compound	case	theory	remark	calculated mean energy of the majority-spin Se p level in the gap (above the valence band edge) [eV]	calculated bottom of the majority-spin Se p level in the gap (above the valence band edge) [eV]	calculated top of the majority-spin Se p level in the gap (above the valence band edge) [eV]	filling of the majority-spin Se p level in the gap [%]	share on Se of the majority-spin Se p level in the gap [%]
AlN:Se (P63mc, [Se] = 3.0×10²¹ cm⁻³, 6.25% of N sites)	periodic dopants in the neutral charge state, lattice vectors of the r2SCAN-relaxed undoped host, spin-orbit effects omitted	TASK on r2SCAN geometries	not checked against measurements; the structure may be peculiar to so small a cell	0.02	-0.78	0.50	100	33